We ran r²SCAN+rVV10 on the etch step (*O)2SiF2 + CHF3(g) → (*O)SiF3 + *OCHF2 (CHF3 breaking the Si-O back bond) on non-crystalline SiO2 bearing 4.1 fluorine atoms per nm² (at the Si that starts bonded to F at 1.56, F at 1.58, O at 1.60 and O at 1.61 Å, whose 1.61 Å bond breaks, 1.45 nm² cell) (remark: not checked against measurements; one patch of a glass that a learned potential made; one site of one small amorphous model; the surface is metastable, as it has a lower form) and found that its adsorption energy before reaction (negative if bound) is -0.38 eV and its reaction energy (from the separated reactants to the product) is -0.17 eV. When the reaction SiHCl3(g) → SiHCl2* + Cl* (dissociative adsorption; SiHCl2 goes to the Ge atom and Cl to the Si atom) at the two atoms of one dimer (bare Si and bare Ge) on otherwise H-covered Si(001) with a (2×1) reconstruction (2.36 nm² cell) is calculated with HSE06-D3(BJ)//r²SCAN+rVV10 (remark: not checked against measurements), the adsorption energy before reaction (negative if bound) is -0.54 eV and the reaction energy (from the separated reactants to the product) is -2.40 eV. When the etch step (*Ge)SiF3 + HF(g) → *GeH + SiF4(g) (HF breaking the last Si-Ge back bond; once the site has reacted with 2 F2; Ge in place of two of the site's Si neighbours) on Si(100)-(2×1) slab fully F-capped at the dimers, one F per dimer atom (1.18 nm² cell) is calculated with HSE06-D3(BJ)//r²SCAN+rVV10 (remark: not checked against measurements), the adsorption energy before reaction (negative if bound) is -0.22 eV. We ran r²SCAN+rVV10 on the reaction SiH3Cl(g) → SiH3* + Cl* (dissociative adsorption; SiH3 goes to the C atom and Cl to the Si atom) at an atom of a step's edge and a top atom bonded to it (bare C and bare Si) on 4H-SiC(0001) with single-bilayer steps and hydrogen passivation everywhere but the reaction site (2.62 nm² cell) (remark: not checked against measurements) and found that its adsorption energy before reaction (negative if bound) is -0.73 eV and its reaction energy (from the separated reactants to the product) is -2.81 eV.